Computed values

the study of a defect in DD-RSH-CAM (with r2SCAN's lattice and size correction) run on MgCdSi2As4 [I-4, #82], H interstitial finished: defect's acceptor level by DD-RSH-CAM, above the valence-band top = 1.18 eV, defect's deepest level by DD-RSH-CAM, from the nearer band edge = 0.76 eV, interstitial hydrogen's donor level below the conduction-band bottom, by DD-RSH-CAM = 0.76 eV, formation energy of interstitial H⁺ at the valence-band top, from H2 gas, by DD-RSH-CAM = 0.65 eV
DFT (r2SCAN) run on Hf2Ti3N4 [P-3m1], interstitial Se finished: binding energy of one added Se atom = -1.29 eV, volume that one added Se atom takes up = 19.8 Å³, change of the cell's net moment with one Se atom added = 0.00 μB
G₀W₀@r2SCAN run on BeGeAs2 [I-42d, #122] finished: calculated band gap by G0W0 = 1.44 eV
DFT (r2SCAN) run on Fe3Al2 [Fdd2] finished: density = 5.82 g/cm³, energy above competing phases = 82 meV/atom, cohesive energy = 4.39 eV/atom, states at Fermi level = 0.49 per eV per atom